formula & system & method & remark & result \\
\hline
N substituting for O near the a-Al₂O₃/a-In₃GaZn₂O₈ interface & interface 1, depth 6.9 Å into a-In₃GaZn₂O₈, CN(Ga) = 1, CN(In) = 1, CN(Zn) = 2 & HISS & one site in one model; a metastable level in HSE06; the glass itself may hold the carrier; includes a wider rearrangement of the stack; not converged with the cell's size; the same calculation in HSE06 missed its lab check & thermodynamic transition level ε(+3/+2) relative to the valence band maximum of amorphous In₃GaZn₂O₈ 2.29 eV; thermodynamic transition level ε(+2/+1) relative to the valence band maximum of amorphous In₃GaZn₂O₈ 2.62 eV; thermodynamic transition level ε(+1/0) relative to the valence band maximum of amorphous In₃GaZn₂O₈ 2.58 eV \\
N substituting for O near the a-HfO₂/a-In₃GaZn₂O₈ interface & interface 1, depth 6.4 Å into a-In₃GaZn₂O₈, CN(Ga) = 1, CN(In) = 2, CN(Zn) = 1 & HISS & one site in one model; a metastable level in HSE06; the glass itself may hold the carrier; the same calculation in HSE06 missed its lab check & thermodynamic transition level ε(0/-1) relative to the valence band maximum of amorphous In₃GaZn₂O₈ 2.39 eV \\